product adduct in the gas-phase ligand-exchange reaction of MoH(O)2Cl with AlH3 to give MoH2(O)2 and AlH2Cl, singlet / ωB97X-D3(BJ) / d(Mo–Cl) for the bond broken by the reaction: 2.40 Å / molybdenum-chlorine bond order from Mayer analysis for the bond that the reaction breaks: 0.74 / d(Al–H) for the bond broken by the reaction: 3.81 Å / aluminum-hydrogen bond order from Mayer analysis for the bond that the reaction breaks: 0.00 / Mo–H distance (bond formed in the reaction): 1.68 Å / Mayer bond order of the Mo–H bond formed in the reaction: 0.87
intermediate in the insertion MoOCl3(g) + SiF2(g) → MoO(SiClF2)Cl2(g), doublet, with both the old and the new bonds / ωB97X-D3(BJ) / d(Mo–Cl) for the bond broken by the reaction: 2.60 Å / molybdenum-chlorine bond order from Mayer analysis for the bond that the reaction breaks: 0.46 / Mo–Si distance (bond formed in the reaction): 2.45 Å / Mayer bond order of the Mo–Si bond formed in the reaction: 0.94 / Si–Cl distance (bond formed in the reaction): 2.14 Å / Mayer bond order of the Si–Cl bond formed in the reaction: 0.89
the gas-phase protolysis MoCl4 + PH3 → Mo(PH2)Cl3 + HCl / ωB97X-D3(BJ) / first reactant's reacting Mo–Cl bond length: 2.22 Å / Mayer bond order in reactant 1 of the Mo–Cl bond involved in the reaction: 1.12 / q(Mo) (Hirshfeld, reactant 1): 0.61 e / R_H–P (reacting bond in reactant 2): 1.42 Å / Mayer bond order in reactant 2 of the H–P bond involved in the reaction: 0.98
the transition state of the gas-phase ligand exchange MoCl4 + GeH4 → MoHCl3 + GeH3Cl, triplet path / ωB97X-D3(BJ) / length of the Mo-Cl bond being cleaved: 2.45 Å / order of the breaking molybdenum-chlorine bond from Mayer analysis: 0.72 / length of the Ge-H bond being cleaved: 1.84 Å / order of the breaking germanium-hydrogen bond from Mayer analysis: 0.29 / forming Mo–H bond length: 1.71 Å / MBO of the forming Mo–H bond: 0.65
gas-phase ligand-exchange reaction MoHCl3 + SiH4 → MoH2Cl2 + SiH3Cl / ωB97X-D3(BJ) / first reactant's reacting Mo–Cl bond length: 2.22 Å / Mayer bond order in reactant 1 of the Mo–Cl bond involved in the reaction: 1.10 / q(Mo) (Hirshfeld, reactant 1): 0.57 e / R_Si–H (reacting bond in reactant 2): 1.48 Å / Mayer bond order in reactant 2 of the Si–H bond involved in the reaction: 0.96 / net atomic charge of Si in the second reactant from Hirshfeld analysis: 0.29 e
transition state of the gas-phase protolysis Mo((CH3)3CN)2Cl2 + HI → Mo((CH3)3CN)2ClI + HCl, singlet path / ωB97X-D3(BJ) / length of the Mo-Cl bond being cleaved: 2.51 Å / order of the breaking molybdenum-chlorine bond from Mayer analysis: 0.63 / length of the H-I bond being cleaved: 1.79 Å / order of the breaking hydrogen-iodine bond from Mayer analysis: 0.60 / forming Mo–I bond length: 2.91 Å / MBO of the forming Mo–I bond: 0.55
the gas-phase insertion Mo((CH3)3CN)2Cl2 + SiF2 → Mo((CH3)3CN)2(SiClF2)Cl / ωB97X-D3(BJ) / first reactant's reacting Mo–Cl bond length: 2.29 Å / Mayer bond order in reactant 1 of the Mo–Cl bond involved in the reaction: 0.93 / q(Mo) (Hirshfeld, reactant 1): 0.70 e